* TeP2O6F2 [P-3], +0.5% (0001) biaxial strain: DFT (PBEsol) theoretical band gap 3.82 eV
* ScHfS [P4/nmm]: WC theoretical band gap 0.00 eV
* Ta2Nb2CN [P3m1], +1% (0001) biaxial strain: hybrid DFT (HSE06) theoretical band gap 0.00 eV
* MgCd2Be2Te5 [I-4m2]: mBEEF theoretical band gap 2.17 eV
* ordered Ga0.75Al0.25As [Amm2]: DFT-LDA theoretical band gap 0.48 eV; vs experiment: Ga0.75Al0.25As (alloy, F-43m): band gap = 1.81 eV (film, 300 K, direct, reflectivity)
* ordered Sc3Al0.5Ga0.5Si2 [C2/m], +0.8% (001) biaxial strain: hybrid DFT (HSE06) theoretical band gap 0.00 eV
* MnAg2AuS4 [I-42m], +1% biaxial strain in the (001) plane: hybrid DFT (HSE06) theoretical band gap 0.00 eV
* Sc4P3N [Pm-3m]: HISS theoretical band gap 0.00 eV
* Li2PtSn [F-43m]: hybrid DFT (HSE06) theoretical band gap 0.00 eV
* ordered In0.5GaAl0.5NP [Pm]: r2SCAN+SOC theoretical band gap 0.00 eV
* MgTi2CSn [P4/mmm]: hybrid DFT (HSE06) theoretical band gap 0.00 eV
* Mg2PbSiSb4 [I-4], -0.8% (001) biaxial strain: hybrid DFT (HSE06) theoretical band gap 0.65 eV
* ordered In0.75Ga0.25As0.5Sb0.5 [Cm]: DFT-LDA theoretical band gap 0.00 eV
* ordered InP0.6Sb0.4 [R3m]: DFT (r2SCAN) theoretical band gap 0.00 eV
* TiIrZnAl [F-43m], -3% strain along [111], no Poisson relaxation: Hartree-Fock theoretical band gap 5.34 eV
* Be2Zn3Se5 [R3m]: GW (G₀W₀@r2SCAN) theoretical band gap 3.33 eV